With r²SCAN, we obtain for NaRuF6 (R-3) a mean spins with what they induce (Ru) of 3 μB. Calculations on ZrVO4 (I4_1/a) with r²SCAN+U yield a mean spins with what they induce (V) of 1 μB.